Calculated properties

## β-Si3N4 (P63/m), Mn on Si's site, charge 0, spin 3/2, about Cs symmetry, nucleus: Mn with 4 N at 1.80 to 1.85 Å, part of the defect and with the most spin
DD-PBE0 on HSE06 geometries results
remark: transition-metal guests' couplings missed their lab check; the orbital term is left out, and may be large
isotropic hyperfine constant a of ⁵⁵Mn: -93.5 MHz
dipolar part T of the ⁵⁵Mn hyperfine interaction (A∥ = a_iso + 2T): -34.3 MHz